Cs2Co3F8 in C2/m by r²SCAN+U -> mean net atomic charge of Cs from Bader analysis 0.93 e, mean net atomic charge of Co from Bader analysis 1.53 e, mean net atomic charge of F from Bader analysis -0.81 e
aluminum orthoborate (AlBO₃) in Pnma by r²SCAN -> principal EFG component V_zz at the Al site 1.51 ×10²¹ V/m², asymmetry parameter η of the Al EFG tensor 0.69, Al quadrupolar coupling magnitude 5.34 MHz, highest Al NQR frequency 1.49 MHz, principal EFG component V_zz at the B site 3.11 ×10²¹ V/m², asymmetry parameter η of the B EFG tensor 0.10